Simulation summary

## alpha-quartz SiO2, complex of substitutional C on the Si site and interstitial H, total magnetic moment 0 μB for q = +1 and 1 μB for q = 0, metastable configuration at q = 0
r²SCAN + one-dimensional multiphonon theory with HSE06 coupling results
remark: one charge is never the lowest (negative U); one vibration describes it poorly; depends on where the coupling is taken; such values missed their lab check badly, and real capture can be far faster
direct multiphonon capture cross-section at 300 K (hole capture at charge 0): 3.8e-18 cm²

## cubic In2O3, complex of substitutional F on the O site and the In vacancy, 6-coordinate In site, mean In–O bond length 2.19 Å, spin-only moments 1 μB (charge -1) and 0 μB (charge -2)
r²SCAN + one-dimensional multiphonon theory with HSE06 coupling results
remark: one charge is never the lowest (negative U); other routes probably dominate; such values missed their lab check badly, and real capture can be far faster
direct multiphonon capture cross-section at 300 K (electron capture at charge -1): 4.9e-19 cm²